Calculated properties

With DFT (r2SCAN), we obtain for a regular C-C bond with added O near the interface of SiO2 on the polar faces of 4H-SiC (model 4) (depth 1.1 Å in the 4H-SiC, SiO₂ on Si-face (0001), interface 1) (remark: one site in one model; shallow levels aren't counted; the passivant doesn't stay bonded at the defect; the defect moves or rebonds away from this site; includes a wider rearrangement of the stack) a favored charge state with the Fermi energy at the 4H-SiC VBM of 2 e and a thermodynamically stable charge state with the Fermi level at the 4H-SiC CBM of 0.00 e.